| Compound | Symmetry | Case | Theory | Remark | Isotropic part of the ²⁹Si hyperfine tensor [MHz] | Anisotropic ²⁹Si hyperfine constant b (A∥ = a + 2b) [MHz] |
|---|---|---|---|---|---|---|
| diamond cubic Si | Fd-3m | interstitial Ca, charge +1, spin 1/2, about C3v symmetry, nucleus: Si with 4 Si at 2.36 Å, 7.07 Å from the atom with the most spin, mean of 3 alike | DD-PBE0 on HSE06 geometries | probably depends on the cell's size; the isotropic part lacks core polarization | -15.6 | -0.12 |
| 4H-SiC | P6_3mc | tungsten at the silicon position (W_Si), 4H polytype, charge +1, spin 1/2, on the quasi-cubic site of Si, about Cs symmetry, nucleus: Si with 4 C at 1.87 to 1.88 Å, 3.14 Å from the atom with the most spin, mean of 2 alike | DFT-HSE06 | the isotropic part lacks core polarization | -55.4 | -3.86 |
| beta-Si3N4 | - | platinum at the silicon position (Pt_Si), charge +1, spin 1/2, about Cs symmetry, nucleus: Si with 4 N at 1.71 to 1.74 Å, 3.15 Å from the atom with the most spin | PBEsol on HSE06 geometries | the isotropic part lacks core polarization | -7.70 | -1.43 |
| alpha-quartz SiO2 | P3221 | As on Si's site next to F on O's site, charge -1, spin 1/2, about C1 symmetry, nucleus: Si with 4 O at 1.60 to 1.63 Å, 3.0 Å from the atom with the most spin | PBEsol on HSE06 geometries | this charge is never the stable one; the isotropic part lacks core polarization | -12.5 | -1.14 |